Relaxed structures from a DFT study of C on N's site next to a vacancy of N in BN (F-43m)

They can include metastable forms, forms that only their symmetry keeps from distorting, and reference structures, such as a clean host or a free molecule. Many lattices were held, and may come from another functional. Learned potentials proposed many of the starting structures, and made any amorphous part.

A supercell with the defect (108 B, 1 C and 106 N atoms, charge -1, net moment 1 μB), relaxed in HSE06:
215
Lattice="0 10.8294 0 -10.8294 0 0 0 0 10.8294" pbc="T T T"
B -10.826 0.002 0.004
B -7.223 0 0
B -3.611 0.002 0.005
B -5.417 1.807 0.001
B -1.804 1.81 0.004
B -3.61 3.613 0
B -1.805 5.41 0
B -10.827 7.217 -0.001
B -3.612 7.216 0.004
B -9.02 9.025 0
B -5.42 9.023 0.005
B -1.804 9.023 0.003
N -9.923 0.905 0.904
N -6.322 0.905 0.901
N -2.709 0.907 0.902
N -8.122 2.708 0.902
N -4.515 2.712 0.901
N -0.901 2.711 0.903
N -9.925 4.511 0.902
N -6.318 4.512 0.902
N -2.708 4.511 0.903
N -8.12 6.316 0.902
N -4.515 6.313 0.904
N -0.9 6.312 0.9
N -9.921 8.12 0.9
N -6.32 8.121 0.904
N -2.708 8.118 0.902
N -8.121 9.928 0.903
N -4.517 9.928 0.902
N -0.899 9.928 0.902
B -9.023 -0.001 1.806
B -5.419 0.003 1.801
B -1.805 0.002 1.8
B -7.221 1.806 1.807
B -3.612 1.81 1.801
B 0.001 1.807 1.804
B -9.024 3.61 1.806
B -5.415 3.612 1.807
B -1.804 3.611 1.805
B -10.828 5.413 1.806
B -7.22 5.415 1.806
B -3.609 5.413 1.806
B -9.022 7.218 1.806
B -5.417 7.22 1.804
B -1.802 7.215 1.802
B -10.825 9.021 1.801
B -7.22 9.024 1.805
B -3.611 9.025 1.8
N -8.121 0.903 2.71
N -4.519 0.909 2.694
N -0.902 0.908 2.696
N -9.926 2.707 2.708
N -6.318 2.708 2.708
N -2.709 2.71 2.703
N -8.121 4.511 2.708
N -4.513 4.511 2.71
N -0.902 4.507 2.706
N -9.923 6.314 2.705
N -6.317 6.316 2.708
N -2.707 6.312 2.7
N -8.117 8.121 2.706
N -4.518 8.122 2.697
N -0.896 8.116 2.692
N -9.921 9.927 2.699
N -6.32 9.929 2.704
N -2.709 9.929 2.69
B -7.218 -0.001 3.614
B -3.616 0.008 3.588
B -9.027 1.803 3.613
B -5.414 1.805 3.61
B -1.807 1.805 3.602
B -7.22 3.61 3.612
B -3.608 3.609 3.614
B 0 3.607 3.612
B -9.024 5.414 3.612
B -5.412 5.418 3.614
B -1.8 5.415 3.611
B -7.217 7.22 3.613
B -3.608 7.222 3.598
B 0.001 7.219 3.614
B -9.025 9.02 3.611
B -5.414 9.027 3.603
B -1.796 9.017 3.59
B -0.001 10.828 3.597
N -9.931 0.899 4.51
N -6.31 0.902 4.515
N -2.719 0.902 4.486
N -8.121 2.705 4.514
N -4.511 2.701 4.515
N -0.908 2.7 4.512
N -9.927 4.509 4.513
N -6.315 4.511 4.514
N -2.708 4.509 4.513
N -8.118 6.317 4.513
N -4.509 6.322 4.511
N -0.904 6.309 4.5
N -9.919 8.124 4.5
N -6.31 8.128 4.512
N -2.71 8.12 4.466
N -8.119 9.928 4.513
N -4.509 9.94 4.488
N -0.899 9.931 4.464
B -3.529 9.09 5.325
B -1.866 10.754 5.319
B -9.027 -0.001 5.42
B -7.215 1.802 5.417
B -3.603 1.786 5.417
B -0.023 1.779 5.412
B -9.029 3.605 5.414
B -5.412 3.606 5.417
B -1.807 3.607 5.417
B -7.215 5.42 5.414
B -3.609 5.418 5.42
B -0.004 5.425 5.415
B -9.034 7.224 5.415
B -5.388 7.243 5.413
B -1.811 7.237 5.415
B -7.216 9.027 5.417
B -0.018 9.031 5.415
B -5.396 10.824 5.417
N -8.118 0.905 6.317
N -4.48 0.87 6.327
N -0.952 0.851 6.309
N -9.939 2.695 6.316
N -6.309 2.699 6.318
N -2.709 2.698 6.317
N -8.119 4.509 6.316
N -4.515 4.508 6.317
N -0.906 4.511 6.317
N -9.925 6.315 6.317
N -6.305 6.329 6.316
N -2.722 6.31 6.316
N -8.121 8.125 6.317
N -4.46 8.171 6.31
C -0.95 8.169 6.32
N -9.92 9.941 6.316
N -6.308 9.928 6.317
B -7.215 -0.001 7.218
B -9.03 1.8 7.218
B -5.4 1.79 7.222
B -1.814 1.78 7.216
B -7.217 3.607 7.218
B -3.609 3.606 7.218
B -0.006 3.607 7.216
B -9.029 5.419 7.214
B -5.41 5.42 7.218
B -1.808 5.423 7.218
B -7.216 7.226 7.217
B -3.595 7.238 7.214
B -0.024 7.244 7.218
B -9.033 9.028 7.218
B -5.391 9.034 7.217
B -0.019 10.815 7.214
B -1.797 9.015 7.323
B -3.587 10.803 7.309
N -9.934 0.902 8.12
N -6.314 0.901 8.124
N -8.123 2.706 8.12
N -4.511 2.704 8.124
N -0.906 2.698 8.118
N -9.929 4.509 8.12
N -6.316 4.513 8.12
N -2.71 4.509 8.122
N -8.119 6.319 8.12
N -4.512 6.324 8.12
N -0.907 6.308 8.137
N -9.918 8.127 8.137
N -6.309 8.125 8.118
N -8.119 9.93 8.122
N -2.706 0.906 8.152
N -2.726 8.126 8.161
N -4.518 9.925 8.153
N -0.908 9.945 8.159
B -9.027 0 9.021
B -5.42 -0.001 9.036
B -1.8 0.008 9.046
B -7.22 1.805 9.022
B -3.609 1.809 9.035
B -0.002 1.804 9.023
B -9.027 3.611 9.021
B -5.415 3.61 9.022
B -1.807 3.607 9.021
B -7.22 5.417 9.021
B -3.61 5.417 9.021
B -0.005 5.414 9.022
B -9.024 7.225 9.022
B -5.413 7.221 9.023
B -1.805 7.213 9.033
B -10.823 9.024 9.032
B -7.217 9.027 9.021
B -3.618 9.02 9.046
N -8.123 0.904 9.925
N -4.516 0.906 9.935
N -0.899 0.91 9.941
N -9.927 2.708 9.926
N -6.319 2.709 9.926
N -2.708 2.712 9.933
N -8.122 4.512 9.925
N -4.514 4.513 9.925
N -0.903 4.506 9.928
N -9.925 6.315 9.927
N -6.318 6.316 9.926
N -2.71 6.311 9.934
N -8.117 8.122 9.928
N -4.521 8.118 9.941
N -0.9 8.119 9.934
N -9.922 9.93 9.934
N -6.323 9.928 9.934
N -2.71 9.929 9.942
B -9.025 1.806 10.828
B -7.221 3.611 10.828
B 0 3.61 10.828
B -9.025 5.415 10.827
B -5.416 5.415 10.828
B -7.219 7.22 10.828
